Calculated properties

MnMgN₂ [#62] / r2SCAN / formation enthalpy -0.64 eV/atom
Ta5Co2C5 [I4/mmm] / r2SCAN / formation enthalpy -0.54 eV/atom
Fe₃Sb₂ [#164] / r2SCAN+rVV10 / formation enthalpy 0.05 eV/atom
CrRhGe [P-62m] / r2SCAN / formation enthalpy -0.38 eV/atom
CrRuAl3 [P3m1] / r2SCAN / formation enthalpy -0.30 eV/atom
Mn3Te4 [Cmmm] / r2SCAN / formation enthalpy -0.47 eV/atom
VGa₂O₄ [#74] / r2SCAN+U+rVV10 / formation enthalpy -2.18 eV/atom
SnFeNiMgSe₄ [#11] / r2SCAN+rVV10 / formation enthalpy -0.61 eV/atom
BaZnTi2N4 [Pc] / r2SCAN+rVV10 / formation enthalpy -1.35 eV/atom
InGd₂Ge₂ [#127] / r2SCAN / formation enthalpy -0.78 eV/atom
Mn19Pb4As10 [P-3m1] / r2SCAN / formation enthalpy -0.26 eV/atom
Ti₂PtO₆ [#60] / r2SCAN / formation enthalpy -2.39 eV/atom
MoN2 [Fd-3m] / r2SCAN / formation enthalpy -0.12 eV/atom
NaTaWN4 [Pnma] / r2SCAN+rVV10 / formation enthalpy -0.88 eV/atom
NiGe3 [P-3m1], no spin / r2SCAN / formation enthalpy -0.08 eV/atom
AlGe₂N₃ [#29] / r2SCAN / formation enthalpy -0.56 eV/atom
RaBiO3 [R-3] / LAK / formation enthalpy -1.89 eV/atom
Be₂Ti₃Sc₂B₈N₂ [#164] / PBEsol / formation enthalpy -1.15 eV/atom
Be2Al6O11 [P-1] / r2SCAN / formation enthalpy -3.19 eV/atom
TiCaC [#129] / r2SCAN / formation enthalpy -0.37 eV/atom
MnCuOSe [#164] / r2SCAN+rVV10 / formation enthalpy -0.98 eV/atom
RuSn₂Se₆ [#12] / r2SCAN+rVV10 / formation enthalpy -0.43 eV/atom
VAsO₄F [#13] / r2SCAN+U+rVV10 / formation enthalpy -1.92 eV/atom
AuSbO2 [Cc] / r2SCAN+rVV10 / formation enthalpy -1.08 eV/atom